According to PBEsol+D3(BJ), Ag substituting for Cd (site 4 of 6) in Cd6STe5 (P3m1) (1 in 18) (remark: doubtful: it includes the strain energy of another functional's geometry) has a substitution energy E_sub of 1.28 eV.